Computed values

At the HSE06 level, Rh$_{2}$Sn$_{3}$Pb (space group Fmm2) shows a θ$_{D}$ from the mean sound velocity of 263.9 K. At the r2SCAN level, Hf$_{2}$Ni$_{2}$AlAs (space group I$\bar{4}$2d) (+1% uniaxial deformation along [001]) (remark: doubtful) shows an effective mass of electrons of 0.53 m0. According to MACE-MPA-0 (machine-learned potential), SrPtGa$_{6}$ (space group P4/mmm) has a cell volume per atom of 20.3 Å³/atom. According to PBEsol+SOC, La2FeTe (space group R-3m) has a density of states within about 0.2 eV of the Fermi energy of 1.566 states/eV per atom, a maximum atom-resolved spin moment of 2.074 μB and a maximum absolute local orbital moment of 0.116 μB. According to PBEsol, NiPd2Fe (space group P4/mmm) (+2% biaxial strain in the (001) plane, other dimensions held) has a magnetization M of 1.14 μB/atom. At the DD-r2SCANH level, BeZn3Se4 (space group I-42m) shows a calculated E$_{g}$ of 3.40 eV. At the HSE06 level, Ga$_{2}$Al$_{2}$NSb$_{3}$ (space group C2) shows a calculated direct band gap of 0.614 eV. At the r2SCAN+D3(BJ) level, SbAlBr$_{6}$ (space group C2/m) (remark: doubtful) shows a harmonic mean of the directional hole effective masses of 1.841 m0. At the LDA (VWN) level, ScGa (space group Pnma) shows a density of states within about 0.2 eV of the Fermi energy of 0.842 states/eV per atom. According to r2SCAN, Ta$_{3}$V$_{2}$CN$_{4}$ (space group P3m1) has a ΔH$_{f}$ of -1.09 eV/atom. At the PBEsol level, VMo$_{2}$ (space group I4/mmm) shows a density of states within about 0.2 eV of the Fermi energy of 0.518 states/eV per atom and a ⟨v$_{F}$⟩ of 6.782 10⁵ m/s. At the rev-vdW-DF2 level, carbon dioxide (space group Pbcn) (under 1.5 GPa) (remark: doubtful) shows a harmonic mean of the directional hole effective masses of 2.581 m0. According to PBEsol+D3(BJ), As (space group Imma) has a density of states within about 0.4 eV of the Fermi energy of 0.129 states/eV per atom. At the HSE06 level, RbPb$_{2}$F$_{5}$ (space group I4/mmm) shows a calculated E$_{g}$ of 4.97 eV. According to PBEsol, LiNa$_{2}$VSe$_{4}$ (space group I$\bar{4}$2m) has an effective mass of electrons of 1.07 m0. At the SevenNet-l3i5 (machine-learned potential) level, Fe$_{3}$Co$_{3}$Ni$_{2}$ (space group Fmmm) shows a G$_{Hill}$ of 80.52 GPa, an E$_{VRH}$ of 216.4 GPa, an isotropic Poisson ratio (VRH) of 0.344, a speed of sound (longitudinal, polycrystalline) of 6.274 km s⁻¹, an aggregate shear-wave velocity V$_{S}$ of 3.063 km s⁻¹ and a θ$_{D}$ from the mean sound velocity of 458.3 K.